DFT results

* F on N's site with added H near the interface of Al2O3 on GaN(0001), interface 1 (Al2O3 on Ga-polar GaN(0001)), 0.4 Å into the GaN: r2SCAN meta-GGA (remark: one site in one model; includes a wider rearrangement of the stack; not checked against measurements) binding energy (positive if bound) relative to a free H atom (charge 0 before and after) 1.35 eV, binding energy (positive if bound) relative to a free H atom (charge -1 before and after) 2.34 eV, binding energy (positive if bound) relative to a free H atom (Fermi level at the CBM of GaN) 1.85 eV
* an O vacancy with added H near the interface of amorphous Al2O3 on β-Ga2O3(-201), 0.7 Å into the amorphous Al2O3 from interface 2: r2SCAN meta-GGA (remark: one site in one model; not checked against measurements) binding energy (positive if bound) relative to a free H atom (charge +1 before and after) 3.45 eV, binding energy (positive if bound) relative to a free H atom (Fermi level at the CBM of β-Ga2O3) 3.26 eV